monoclinic Na₄Mn₂P₂O₇F₆ (P2/c, No. 13) by r2SCAN+U → theoretical minimum vertical gap between the valence and conduction bands 1.87 eV